DFT results

Task: estimate the r²SCAN result for a substitutional Ga impurity at the Be site in bromellite (BeO) (charge state -1).
Answer: distance between Ga and its 3 nearest O neighbours 2.02 angstrom, Ga–O stretching force constant for the 3 nearest O neighbors 7.1 eV/Å², Ga–O distance (4th nearest O atom) 2.32 angstrom and k$_{stretch}$(Ga–O) for the 4th nearest O 2.7 eV/Å²